Calculated properties

## Pb4Sn2SeSTe4 (Cm, no. 8)
PBE results
remark: doubtful: it includes the strain energy of another functional's geometry
excess enthalpy over a mechanical mixture of Cm Pb2SnSeTe2 and Cm Pb2SnSTe2: 0.660 meV per atom